DFT results

WC-type MoN(11-20) slab (P-6m2, #187), d_slab = 8.6 Å by PBEsol -> work function 4.42 eV [observed: MoN (phase not stated): work function 5.33 eV (capacitor top electrode material)]